First-principles data

When a (001)-oriented tetragonal Sn₆InRh₄ surface [I4̄2m, No. 121] (14.5 Å film) is calculated with HSE06 hybrid DFT (remark: doubtful: it includes the strain energy of another functional's geometry), the γ_surf is 1.05 J/m².

We ran DFT (PBEsol) on a (112̄0)-oriented rhombohedral ordered GaP₀.₂As₀.₆Sb₀.₂ surface [R3m, No. 160] (6.1 Å film) and found that its γ_surf is 0.68 J/m².

When a (101̄1)-oriented trigonal Sn₇In₂ surface [P3̄1m, No. 162] (8.5 Å film) is calculated with r2SCAN meta-GGA, the γ_surf is 0.31 J/m².

When the (010) surface of Pd6Ag5Bi [Cmmm] (18.7 Å film) is calculated with optB88-vdW (remark: doubtful: it includes the strain energy of another functional's geometry), the γ_surf is 1.32 J/m².

When the (100) surface of SrYSb [I4/mmm] (9.5 Å film) is calculated with PET-OMAD-S (machine-learned potential), the γ_surf is 0.67 J/m².

When the (010) surface of Ir2Rh3 [P21/m] (7.6 Å film) is calculated with r2SCAN+SOC (remark: doubtful: it includes the strain energy of another functional's geometry), the γ_surf is 2.89 J/m².

We ran PBEsol+SOC on a (101)-oriented tetragonal Al₃FeMn₂ surface [P4/mmm, No. 123] (5.4 Å film) and found that its γ_surf is 2.33 J/m².

We ran r2SCAN+rVV10 on a (110)-oriented tetragonal AlCa₂Sr surface [P4mm, No. 99] (8.2 Å film) and found that its γ_surf is 0.62 J/m².

We ran r2SCAN meta-GGA on a (112̄0)-oriented rhombohedral La₂CaP surface [R3̄m, No. 166] (8.0 Å film) and found that its γ_surf is 0.79 J/m².

We ran DFT (PBEsol) on a (110)-oriented tetragonal NiPd₅ surface [P4/mmm, No. 123] (7.7 Å film) and found that its γ_surf is 1.97 J/m².

When a (110)-oriented orthorhombic Hf₂ScCaN₄ surface [Imma, No. 74] (9.1 Å film) is calculated with r2SCAN meta-GGA, the γ_surf is 1.31 J/m².

We ran r2SCAN meta-GGA on a (110)-oriented orthorhombic In₃Pt₂Sr surface [Cmcm, No. 63] (20.2 Å film) and found that its γ_surf is 0.84 J/m².

We ran PET-OMat-S (machine-learned potential) on the (110) surface of Hf4MnFe3 [P4/mmm] (4.4 Å film) and found that its γ_surf is 1.93 J/m².

When a (110)-oriented tetragonal GaRh₂V surface [P4/mmm, No. 123] (5.9 Å film) is calculated with HSE06 hybrid DFT (remark: doubtful: it includes the strain energy of another functional's geometry), the γ_surf is 2.13 J/m².

When a (112̄0)-oriented rhombohedral CuGePS surface [R3m, No. 160] (7.5 Å film) is calculated with SevenNet-l3i5 (machine-learned potential), the γ_surf is 0.48 J/m².

When a (101̄1)-oriented rhombohedral Ag₂SrLi₂P₂ surface [R3̄m, No. 166] (3.7 Å film) is calculated with DFT (PBEsol), the γ_surf is 1.16 J/m².

We ran r2SCAN meta-GGA on a (101̄1)-oriented rhombohedral Cu₂YMg₄ surface [R3̄m, No. 166] (4.1 Å film) and found that its γ_surf is 1.07 J/m².

We ran PET-OMat-S (machine-learned potential) on a (010)-oriented orthorhombic In₃Mg₂Ca₃ surface [Immm, No. 71] (9.8 Å film) and found that its γ_surf is 0.56 J/m².

When the (0001) surface of Sc4Co2Au [R-3m] (14.2 Å film) is calculated with HSE06 hybrid DFT (remark: doubtful: it includes the strain energy of another functional's geometry), the γ_surf is 1.30 J/m².

We ran r2SCAN meta-GGA on a (112̄0)-oriented hexagonal AuMn₄C₂As surface [P6̄m2, No. 187] (4.4 Å film) and found that its γ_surf is 1.53 J/m².

When a (010)-oriented monoclinic ordered ZnS₀.₄Se₀.₂Te₀.₄ surface [Cm, No. 8] (8.1 Å film) is calculated with r2SCAN meta-GGA, the γ_surf is 0.35 J/m².

When a (010)-oriented monoclinic CuPdCa₃ surface [P2₁/m, No. 11] (4.2 Å film) is calculated with DFT (PBEsol), the γ_surf is 0.68 J/m².

We ran r2SCAN meta-GGA on a (010)-oriented monoclinic AuInAs₂ surface [C2/m, No. 12] (7.4 Å film) and found that its γ_surf is 0.69 J/m².

When a (110)-oriented orthorhombic CsHO surface [Pnma, No. 62] (9.2 Å film) is calculated with HSE06 hybrid DFT, the γ_surf is 0.11 J/m².

We ran DFT (PBEsol) on the (100) surface of Zr4Cu3 [I4/mmm] (8.0 Å film) and found that its γ_surf is 2.08 J/m².

We ran r2SCAN+SOC on a (100)-oriented tetragonal Cu₂ZrSi₂ surface [I4/mmm, No. 139] (9.3 Å film) (remark: doubtful: it includes the strain energy of another functional's geometry) and found that its γ_surf is 1.85 J/m².

We ran DFT (PBEsol) on a (101̄0)-oriented trigonal PtPdSb₂ surface [P3̄m1, No. 164] (10.7 Å film) and found that its γ_surf is 0.79 J/m².

We ran DFT-LDA on a (112̄0)-oriented trigonal GaInTe surface [P3m1, No. 156] (6.2 Å film) (remark: doubtful: it includes the strain energy of another functional's geometry) and found that its γ_surf is 0.41 J/m².

We ran r2SCAN meta-GGA on a (010)-oriented orthorhombic ZnPtSr surface [Pnma, No. 62] (4.4 Å film) and found that its γ_surf is 0.75 J/m².

When a (110)-oriented cubic SnAgMg surface [F4̄3m, No. 216] (9.1 Å film) is calculated with DFT (PBEsol), the γ_surf is 0.88 J/m².

We ran PET-MAD-S 1.6+D3(BJ) (machine-learned potential) on a (100)-oriented orthorhombic ordered Mg₀.₅Hg₀.₅Se surface [Pna2₁, No. 33] (3.7 Å film) and found that its γ_surf is 0.37 J/m².

When the (110) surface of SnTe3 [P4/mmm] (9.4 Å film) is calculated with MACE-MPA-0 (machine-learned potential), the γ_surf is 0.19 J/m².